First-principles data

monoclinic HfO2 (P21/c, monoclinic), zirconium–silicon complex (ZrHf–SiHf), charge 0, atom: O with 1 Si at 1.70 Å, 1 Zr at 2.37 Å and 2 Hf at 2.43 to 2.77 Å, 1.7 Å from the defect
functional: HSE06 ΔSCF on r²SCAN geometries
remark: such values missed their lab check
O 1s binding energy shift with respect to the corresponding site in the pristine bulk: 0.28 eV
O 1s binding energy minus its site-averaged value in the defect-free lattice: 0.54 eV